Task: estimate the PET-MAD-S 1.6 (machine-learned potential) result for Ba3SiCl2 (space group Immm) (remark: without LO-TO splitting).
Answer: top optical phonon 209 cm⁻¹

Q: What does r2SCAN+D3(BJ) give for S2As2O9 (space group P21/c) (remark: without LO-TO splitting)?
A: The top optical phonon is 1316 cm⁻¹.

Q: What does EAM (force field) give for TaCu3 (space group P6_3/mmc) (remark: without LO-TO splitting)?
A: The top optical phonon is 268 cm⁻¹.

Task: estimate the PET-MAD-S 1.6 (machine-learned potential) result for Hg2Mg3SSe4 (space group R3m) (remark: without LO-TO splitting).
Answer: top optical phonon 361 cm⁻¹

Task: estimate the PET-MAD-S 1.6 (machine-learned potential) result for In7Pb5 (space group Pmm2) (remark: without LO-TO splitting).
Answer: top optical phonon 94 cm⁻¹

Q: What does CHGNet 0.3.0+D3(BJ) (machine-learned potential) give for C4H8I4Sn (space group P-42_1c) (remark: without LO-TO splitting)?
A: The top optical phonon is 3127 cm⁻¹.

Q: What does SevenNet-0 (machine-learned potential) give for Sr3In2O5Se (space group P4/mmm) (remark: without LO-TO splitting)?
A: The top optical phonon is 652 cm⁻¹.

In the lab, unstrained Nb2O5 (H, P2/m) shows a highest zone-centre phonon of 995 cm⁻¹ (298 K).
Q: What does DFT-PBEsol give for M-Nb2O5 (uniaxial strain ∥ [110]: +2%) (remark: without LO-TO splitting)?
A: The top optical phonon is 987 cm⁻¹.